Computed values

Crystal & Case & Method & Remark & Result \\
\hline
freestanding ZrO$_2$ membrane with (111) faces and 5 cation layers, derived from the monoclinic P21/c polymorph & with 5 H2O taken up on each face per 49 Å² cell & r2SCAN+rVV10 & not checked against measurements & ⟨M–OH⟩ bond length for surface OH shared by 2 metal centers 2.15 angstrom; mean Bader charge q$_B$ of surface OH species shared by 2 metal centres -0.69 e; average Bader charge of surface H$_2$O not bonded to any cation -0.02 e; ⟨M–H$_2$O⟩ bond length for surface H$_2$O on 1 metal center 2.36 angstrom; average Bader charge of surface H$_2$O bonded to 1 cation 0.00 e \\
a free-standing (111) film of 5 cation layers cut from polar orthorhombic (Pca21) HfO2 & polar axis c, with 1 HCl taken up on each face per 45 Å² cell & r2SCAN+rVV10 & not checked against measurements & mean metal–OH distance for OH bonded to 2 metal atoms at the positive polar face 2.17 angstrom; average QTAIM charge of OH with 2 cation neighbors at the surface with positive polarization charge -0.72 e \\